Relaxed structures from a DFT study of the aqueous cleavage of the Ge-Ge bond of Ge(GeH3)(OH)2-GeH3 (a cluster model of germanium) by HF2⁻; 4 further explicit waters

They can include metastable forms and fragments. Learned potentials proposed many of the starting structures.

The reactants' complex (2 F, 3 Ge, 17 H and 6 O atoms, charge -1, singlet), relaxed in B3LYP-D4 in a continuum of water:
28
pbc="F F F"
O 1.047 -0.729 -0.531
Ge -0.666 -1.033 -1.098
O -1.721 0.065 -0.08
Ge -1.086 -3.362 -0.499
Ge -0.942 -0.186 -3.371
F 1.915 1.717 -1.19
F 3.376 2.356 0.474
O -1.59 -0.898 2.501
O 1.09 -0.523 2.228
O 1.259 2.263 2.291
O -0.399 2.495 0.049
H 1.379 0.157 -0.818
H -1.769 -0.263 0.853
H -0.401 -4.29 -1.519
H -0.522 -3.64 0.907
H -2.602 -3.627 -0.509
H -0.75 1.342 -3.375
H 0.104 -0.84 -4.292
H -2.354 -0.527 -3.882
H 2.718 2.06 -0.312
H -0.603 -0.776 2.5
H -1.922 -0.271 3.162
H 1.124 -0.649 1.248
H 1.177 0.454 2.336
H 2.099 2.364 1.799
H 0.576 2.399 1.591
H -0.93 1.664 0.026
H 0.394 2.279 -0.491

The products' complex (2 F, 3 Ge, 17 H and 6 O atoms, charge -1, singlet), relaxed in B3LYP-D4 in a continuum of water:
28
pbc="F F F"
O -1.463 -0.585 -1.78
Ge -0.605 -1.516 -0.512
O -1.007 -0.841 1.084
Ge 1.673 -2.055 -1.2
Ge 1.817 -1.613 2.982
F -1.549 -3.044 -0.388
F -1.919 2.873 -0.317
O -0.299 1.728 1.381
O 1.876 1.9 -0.401
O -3.487 0.901 -0.794
O -0.245 1.961 -2.131
H -2.268 -0.108 -1.43
H -0.718 0.111 1.196
H 1.744 -1.798 -2.712
H 2.642 -1.15 -0.431
H 1.912 -3.533 -0.869
H 0.633 -1.432 3.947
H 2.084 -0.298 2.234
H 1.499 -2.729 1.975
H -2.93 1.716 -0.604
H 0.551 1.786 0.891
H -0.944 2.2 0.783
H 1.178 1.889 -1.106
H 2.32 1.042 -0.476
H -4.13 1.177 -1.463
H 3.071 -2 3.79
H -0.562 1.033 -2.158
H -0.876 2.386 -1.489

An intermediate (2 F, 3 Ge, 17 H and 6 O atoms, charge -1, singlet), relaxed in B3LYP-D4 in a continuum of water:
28
pbc="F F F"
O 0.574 1.115 0.226
Ge -0.979 0.203 -0.226
O -1.881 1.916 -0.694
Ge -2.408 -0.332 1.682
Ge -1.052 -0.621 -2.523
F 0.139 -1.486 0.24
F -0.964 3.235 -2.46
O 2.108 -2.359 -1.281
O 1.429 1.033 2.823
O 2.952 0.336 -1.017
O 1.004 -1.756 2.775
H 0.449 2.055 0.018
H -2.057 2.477 0.077
H -3.797 0.313 1.497
H -1.772 0.228 2.97
H -2.573 -1.856 1.823
H 0.315 -0.378 -3.192
H -2.144 0.103 -3.335
H -1.343 -2.134 -2.525
H -1.362 2.664 -1.678
H 1.741 -2.502 -2.166
H 1.334 -2.083 -0.73
H 1.132 1.085 1.879
H 2.368 1.269 2.8
H 2.781 -0.615 -1.184
H 2.122 0.64 -0.585
H 0.671 -1.741 1.849
H 1.212 -0.81 2.937

An intermediate (2 F, 3 Ge, 17 H and 6 O atoms, charge -1, singlet), relaxed in B3LYP-D4 in a continuum of water:
28
pbc="F F F"
O -1.6 0.394 1.027
Ge -1.626 0.863 -0.708
O -0.434 -0.127 -1.61
Ge -1.469 3.23 -1.264
Ge 0.764 2.398 2.259
F -3.191 0.114 -1.16
F 1.815 -3.687 -0.945
O -0.728 -2.837 -1.377
O -0.799 -2.22 1.369
O 2.088 0.187 -0.469
O 1.845 -2.134 0.846
H -0.946 0.98 1.519
H -0.574 -1.107 -1.529
H -2.334 3.984 -0.249
H -1.985 3.401 -2.699
H 0.014 3.597 -1.139
H 2.043 2.316 1.287
H 0.695 3.995 2.205
H 1.637 2.345 3.598
H 1.215 0.139 -0.926
H -1.261 -3.318 -2.029
H 0.16 -3.259 -1.378
H -1.104 -1.282 1.319
H -0.973 -2.561 0.467
H 2.008 0.944 0.144
H 1.985 -1.239 0.42
H 1.863 -2.988 -0.125
H 0.893 -2.128 1.149
